Q: What does r2SCAN+rVV10 with HSE06 band edges give for an antimony-for-selenium substitution (SbSe) in Rb3GePSe7 (space group P-1) (site 2i at 0.04 0.93 0.69)?
A: The number of unpaired electrons (q = +1) is 0.00, the number of unpaired electrons (q = 0) is 1 and the number of unpaired electrons (q = -1) is 0.00.

Q: What does r2SCAN+rVV10 with HSE06 band edges give for N on S's site in Ga2TeS4 (space group I4/m) (in the growth that favours it most) (remark: further charges may be stable)?
A: The formation energy (E_F = E_g/2) is 2.53 eV.

Task: estimate the r²SCAN result for Sc3N2(0001) surface (space group P-3m1) (terminated by Sc over N).
Answer: out-of-plane displacement of outer scandium atoms (positive away from the slab centre) 0.02 Å

Q: What does r2SCAN+U give for a neutral oxygen vacancy (VO) in liebenbergite (dinickel orthosilicate) (site 4c at 0.06 0.25 0.72, O-rich)?
A: The formation energy E_f is 5.6 eV.

Q: What does r²SCAN give for LaMg4Rh(100) surface (space group Pmma) (terminated by half a layer of Mg over Mg and LaMgRh)?
A: The out-of-plane displacement of outer magnesium atoms (positive away from the slab centre) is -0.23 Å.

Q: What does r²SCAN give for oxygen vacancy diffusion in anatase titanium(IV) oxide (q=+2) (remark: not checked against measurements)?
A: The migration barrier for the shortest hop (2.46 Å) is 0.02 eV.

Task: estimate the r2SCAN+rVV10 result for a self-trapped hole polaron in Ba4SeS3 (space group Cmmm).
Answer: self-trapping energy E_ST 0.10 eV

Q: What does r2SCAN+rVV10 give for SrMn2Sb2(20-21) surface (space group P-3m1) (terminated by half a layer of Sr over Mn, from the bulk band edges)?
A: The electron affinity is 2.9 eV.

Task: estimate the r2SCAN with HSE06 band edges result for the zirconium self-interstitial (Zr_i) in Mg6ZrO8 (space group Fm-3m) (in the growth that favours it most) (remark: further charges may be stable; The perfect crystal gains by a distortion that a defect or a carrier set off in another calculation, so it is probably unstable at 0 K, and these numbers are for the undistorted form).
Answer: formation energy (E_F = E_g/2) -3.46 eV

Q: What does HSE give for a carbon–carbon defect pair (CN–CN) in beta-trisilicon tetranitride?
A: The metastable ε(0/−) − E_v is 3.95 eV, the metastable E_c − ε(0/−) is 1.82 eV, the metastable ε(−/2−) − E_v is 2.84 eV and the metastable E_c − ε(−/2−) is 2.94 eV.

Task: estimate the r2SCAN+rVV10 result for La6SeCl8 (space group R-3).
Answer: lattice strain on going from bulk to free-standing monolayer -0.8 %, bulk layer spacing d 9.27 Å and distance of closest approach between atoms of different layers 3.58 Å

Q: What does HSE give for an aluminum–hydrogen defect pair (Al_Zn–H_i) in ZnTe (zinc telluride)?
A: The ε(2+/0) − E_v is 0.44 eV and the E_c − ε(2+/0) is 1.80 eV.

Task: estimate the r2SCAN+rVV10 result for a random solid solution of Si(S0.25Se0.75)2 (space group Ibam).
Answer: average first-neighbour Si–S interatomic distance 2.14 Å and average first-neighbour Si–Se interatomic distance 2.28 Å

Q: What does r2SCAN+rVV10 give for C28H22CuN8O6(101) surface (space group P-1) (terminated by H (out of CuH6O2) over H (out of H2O), CH (out of C2H3), CN (out of C2N), N, C2H (out of C3H2), half a layer of C, CH, half a layer of C, N, CH (out of C3H2), C2N, C (out of C2N), CH2 (out of C2H3), C, CO, HO (out of H2O), CuH5O2 (out of CuH6O2) and H2O)?
A: The magnetic moment within the atomic spheres of the uppermost Cu atoms is 0.64 μ_B.

Task: estimate the r²SCAN result for an aluminum–indium defect pair (AlSi–InSi) in Si (elemental silicon).
Answer: lowest calculated energy vs. the NN pair (charge -2, separation 3.85 Å) -0.39 eV, lowest calculated energy vs. the NN pair (charge -2, separation 4.52 Å) -0.49 eV and lowest calculated energy vs. the NN pair (charge -2, separation 5.45 Å) -0.50 eV

Task: estimate the r²SCAN result for the (100) surface of Ni3Ge2 (space group Pmma) (ending in half a plane of NiGe2 over 2 Ni).
Answer: workfunction 4.5 eV